Compound; Symmetry; Case; Theory; Result
FrSbO3; R-3; -; r2SCAN+rVV10; incompressibility 30 GPa
hexagonal La3RhAl3Ge2; P-62m, No. 189; -; r2SCAN; Fermi-level density of states 0.30 per eV per atom
hexagonal RbMg(CO3)F; P-62m, No. 189; -; r2SCAN; "F 2p orbital occupancy per atom 5.9; fluorine 2p band centre (filled states only, valence band top at zero) -3.14 eV"
monoclinic BaZn2F7; P2_1/c, No. 14; -; HSE06; computed energy band gap 0.2 eV
orthorhombic ZrPd2Si2; Cmc2_1, No. 36; -; r2SCAN; incompressibility 171 GPa
triclinic Ba3NbO6; P1, No. 1; -; r2SCAN; "elastic constant C24 3.5 GPa; elastic constant C25 3.0 GPa; elastic constant C26 -14.5 GPa; elastic constant C34 5.6 GPa; elastic constant C35 23.2 GPa; elastic constant C36 -2.4 GPa"
Y3ZnC; Pnma; -; r2SCAN; "intensity reflection coefficient at 450 nm 42 %; intensity reflection coefficient at 550 nm 47 %; intensity reflection coefficient at 633 nm 46 %; intensity reflection coefficient at 650 nm 47 %"
Ca2Mg5Pt3; Cmc21; -; r2SCAN; "first-neighbor distance r(Mg–Pt) 2.65 angstrom; first-neighbor distance r(Ca–Pt) 2.91 angstrom"
triclinic Na2CaMnAl2(PO4)2(OH)2F4; P-1, No. 2; -; r2SCAN+U; magnetization M 0.0 μB per atom
Sr2AlSiP; P21/m; -; HSE06; "computed direct gap E_g^dir 1.19 eV; computed band gap with SOC 0.72 eV"
orthorhombic CaCu2O3; Pmmn, No. 59; -; r2SCAN; electron effective mass 3.10 m₀
monoclinic Sr2EuPtO6; P2_1/c, No. 14; 151Eu Mössbauer spectrum; r2SCAN; Eu isomer shift relative to EuF3 3.0 mm/s